We ran r²SCAN+rVV10 on SiH(NMe2)3 adsorbed on dried amorphous SiO2, with strained, exposed Si and 1.4 free OH per nm² (coverage 0.69 per nm², reacted: split into SiC4H13N2 (on O) and C2H6N (on Si), 1 Si-N bond opened) (remark: this method missed its lab check; one small patch, and a learned potential made the glass; the surface is metastable, as it has a lower form; other products may be lower) and found that its E_ads for reactive adsorption from the gas phase (negative if exothermic) is -3.77 eV.
When the reaction Al(C2H5)3Cl* + ScCl2* → Al(C2H5)2Cl* + Sc(C2H5)Cl2* on Al/Sc-terminated Al3Sc(111) is calculated with harmonic transition-state theory on r²SCAN+rVV10//rev-vdW-DF2 (remark: the same calculation in rev-vdW-DF2 missed its lab check on barriers; the saddle is only one stage's, and another may be higher; DFT didn't follow the whole path), the log10(kf/s⁻¹) at 200 °C, per site at unit coverages is 10.0, the log10(kf/s⁻¹) at 300 °C, per site at unit coverages is 10.4, the log10(kf/s⁻¹) at 400 °C, per site at unit coverages is 10.7 and the log10 of the backward rate constant in site⁻¹ s⁻¹ at 300 °C and unit coverages is 2.7.